Simulation summary

LDA predicts that orthorhombic ordered Ta0.5Nb0.5Bi (space group Imm2) has a volume of 22.0 Å³ per atom.
SCAN predicts that a sheet of Sb2S3 (+1% biaxial strain in its plane) has a strain energy of 1.246 meV per atom and a mean normal membrane stress (tension positive) of 1.062 N/m.